First-principles data

unsupported 8-cation-layer (101) slab cleaved from ferroelectric o-HfO2 (Pca21), polar along c, each face carrying 1 H2O per 36 Å² cell, with 1 H⁺ fewer on the positive face and 1 more on the negative face / r2SCAN+rVV10 (remark: not checked against measurements) / (d_1,2 − d_bulk)/d_bulk for cation planes numbered from the +P face -9.6 % / (d_2,3 − d_bulk)/d_bulk for cation planes numbered from the +P face 1.3 % / (d_3,4 − d_bulk)/d_bulk for cation planes numbered from the +P face 0.5 % / (d_4,5 − d_bulk)/d_bulk for cation planes numbered from the +P face -0.2 % / (d_5,6 − d_bulk)/d_bulk for cation planes numbered from the +P face -1.0 % / (d_6,7 − d_bulk)/d_bulk for cation planes numbered from the +P face 2.2 %
free-standing Hf0.5Zr0.5O2 slab (parent phase: tetragonal P42/nmc, orientation: (001), cation layers: 4), indexed with a = 3.6 Å, b = 3.6 Å, c = 5.2 Å, alternating Hf/Zr layers, no adsorbates / r2SCAN+rVV10 (remark: this method missed its lab check; it may have no barrier to the lower form; only metastable) / interlayer relaxation between cation layers 1 and 2 relative to the bulk (numbered from the surface, averaged over both faces) 2.0 % / interlayer relaxation between cation layers 2 and 3 relative to the bulk (numbered from the surface, averaged over both faces) 1.6 %
a free-standing (011) film of 8 cation layers cut from polar orthorhombic (Pca21) ZrO2, polar axis c, with 1 × (3 O replaced by 2 N) on each face per 38 Å² cell / r2SCAN+rVV10 (remark: not checked against measurements; it may have no barrier to the lower form; only metastable) / (d_1,2 − d_bulk)/d_bulk for cation planes numbered from the +P face -22.2 % / (d_2,3 − d_bulk)/d_bulk for cation planes numbered from the +P face 6.8 % / (d_3,4 − d_bulk)/d_bulk for cation planes numbered from the +P face 6.0 % / (d_4,5 − d_bulk)/d_bulk for cation planes numbered from the +P face -5.4 % / (d_5,6 − d_bulk)/d_bulk for cation planes numbered from the +P face 4.1 % / (d_6,7 − d_bulk)/d_bulk for cation planes numbered from the +P face -3.1 %